According to ωB97M-V/SMD//B3LYP-D4, oxidation of the Ge-Ge bond of cluster-model germanium, Ge(OH)3-GeH3, by H2O2 with added HCl in water (3 extra explicit H2O, preassociated etchant at 1 mol/L, multistep oxidation) (remark: this method missed its lab check) has an electronic energy of the pre-reaction complex with respect to the separated reactants of -54.2 kJ/mol, an electronic energy of the first transition state relative to the separated reactants (Ge-Cl forms and Ge-Ge breaks) of -9.0 kJ/mol, an electronic energy of the intermediate relative to the separated reactants (with the bond broken and nothing in its place) of -32.7 kJ/mol, an electronic energy of the second transition state relative to the separated reactants (2 Ge-O bonds form, Ge-Cl breaks and O-O breaks) of 53.1 kJ/mol and an electronic energy of the post-reactive complex measured from the reactants at infinite separation of -428.3 kJ/mol. According to transition-state theory with Eckart tunneling on r2SCAN-D4//ωB97X-D3(BJ), the gas-phase reaction Al(CH3)Cl2 + HCl → AlCl3 + CH4 (remark: the same calculation in ωB97M-V missed its lab check on rates) has a log₁₀[k_∞(100 °C)/(cm³ molec⁻¹ s⁻¹)] of -13.2, a log₁₀[k_∞(200 °C)/(cm³ molec⁻¹ s⁻¹)] of -13.2, a log₁₀[k_∞(300 °C)/(cm³ molec⁻¹ s⁻¹)] of -13.2 and a log₁₀[k_∞(400 °C)/(cm³ molec⁻¹ s⁻¹)] of -13.2. According to r2SCAN-D4//ωB97X-D3(BJ), the reactant complex of the gas-phase ligand exchange W(CH3)6 + Zn(C2H5)2 → W(C2H5)(CH3)5 + Zn(C2H5)(CH3) (singlet) (remark: not checked against measurements) has a ΔH(298 K) relative to separated reactants of -16.0 kJ/mol. According to PBEsol, an atomic Cl adsorbate on the (111)-oriented surface of cobalt [#225] (unreconstructed stepped (332) surface, 11.3 Å wide terraces, close-packed B steps with triangular microfacets, Cl adsorbed in fcc hollows at the terrace center every 7.3 Å parallel to the step, each bound to 3 terrace Co) has a local magnetic moment on Cl of 0.1 μ_B. At the rev-vdW-DF2 level, Al(CH3)F on the (111) surface of platinum (remark: a bond is so stretched that an adsorbate may be little more than its pieces; some starts fell apart, so it may be short-lived) shows a net Bader charge of the adsorbate of 1.32 e, a work function change upon adsorption at one adsorbate per 1.29 nm² of -0.06 eV and a highest unscaled harmonic adsorbate frequency ω_max of 3025 cm⁻¹. At the r2SCAN-D4//ωB97X-D3(BJ) level, the gas-phase dissociative electron attachment e⁻ + Co(CO)2(NO)(NMe3) → Co(CO)2(NO)⁻ + NMe3 (remark: not checked against measurements) shows a thermochemical onset at 0 K of -0.76 eV. According to PBE0-D3(BJ)//ωB97X-D3(BJ), the reactant complex of the gas-phase insertion Pt(MeCp)(CH3)3 + SiHCl → Pt(SiHClCH3)(MeCp)(CH3)2 (S = 0) (remark: not checked against measurements) has a ΔH(298 K) relative to separated reactants of -36.6 kJ/mol. At the r2SCAN+rVV10 level, the reaction P-O + H2S → P-SH + H-O of one molecule with one P-O bond in phosphosilicate glass (P/Si molar ratio 0.125, simulated as Si32P4O74) (product of attack on P bonded to 4 O at one representative 1.56 Å bond, leaving O bonded to 1 P and 1 Si, 153° bond angle at that O) (remark: the glass is a bond-switching model) shows a distance of the departing oxygen atom from the attacked phosphorus atom of 3.12 angstrom, a distance of the molecule's sulfur atom from the attacked phosphorus atom of 2.05 angstrom, a distance d(S–H) between the molecule's S and the H being transferred of 4.08 angstrom and an O(leaving)–H(transferred) distance of 0.99 angstrom. According to HSE06, the point defect Zr_Al in Al2AsSb [#115] (ordered phase of the alloy) (remark: a further charge may be stable; this method missed its lab check) has a q_max (stable charge states) of 1 e and a lowest value of q among the stable charge states of 0.00 e. According to optB88-vdW//rev-vdW-DF2, SiHSiH on the (100) surface of rhodium (remark: the same calculation in rev-vdW-DF2 missed its lab check; an adsorbate has partly split) has a formation energy w.r.t. SiH4(g) + H2(g) of -4.75 eV. At the RPBE//r2SCAN+rVV10 level, the reaction H* + H* → H2(g) (recombinative desorption) at two top atoms that face each other across a trough (Al-H and As-H) on otherwise clean AlAs(110) (1.36 nm² cell) (remark: not checked against measurements) shows an energy of the separated products relative to the initial state of -0.41 eV, a ΔE_rxn to the adsorbed products, prior to product desorption of -0.34 eV and an energy of desorption of the volatile reaction product of -0.07 eV. At the DD-PBE0 on HSE06 geometries level, the point defect Pt_Ge in α-germanium (lattice parameters fixed at measured values, defect charge -1, total spin 1/2, approximate point group Cs) (remark: sensitive to the k-mesh) shows a spin population summed over all Ge atoms of 0.79 electrons and a spin population summed over all Pt atoms of 0.21 electrons.